crystal & symmetry & case & functional & remark & result \\
\hline
4H-silicon carbide & P6$_3$mc & gallium-nitrogen pair (Ga$_\text{Si}$–N$_\text{C}$), 4H polytype, charge 0, on the Si site with 4 C at 1.89 to 1.90 Å and the C site with 4 Si at 1.88 to 1.90 Å, atom: C with 3 Si at 1.85 to 1.86 Å and 1 Ga at 1.97 Å, 2.0 Å from the defect & HSE06 ΔSCF on r2SCAN geometries & such values missed their lab check & core-level C 1s binding-energy shift (relative to the same site in the perfect crystal) -0.44 eV; core-level C 1s binding-energy shift (relative to the mean over C's sites in the perfect crystal) -0.42 eV \\
amorphous SiO$_2$ terminated with 2.1 OSiMe3 and 2.1 OH per nm² & - & C atom (in C3H6O2; bonded to 2 H and 2 C) of reacted EtCOOH (turned into C4H9O2 (with CH3 from the slab, on Si)), adsorption density 0.69 nm⁻² & r2SCAN ΔSCF on r2SCAN+rVV10 geometries & not checked against measurements; one small patch, and a learned potential made the glass; the surface is metastable, as it has a lower form; other products may be lower & core-level C 1s binding-energy shift (relative to C bonded to 2 H and 2 C in gaseous EtCOOH) -1.85 eV; initial-state part of the C 1s shift (relative to C bonded to 2 H and 2 C in gaseous EtCOOH) -0.89 eV; final-state (screening) part of the C 1s shift (relative to C bonded to 2 H and 2 C in gaseous EtCOOH) -0.96 eV \\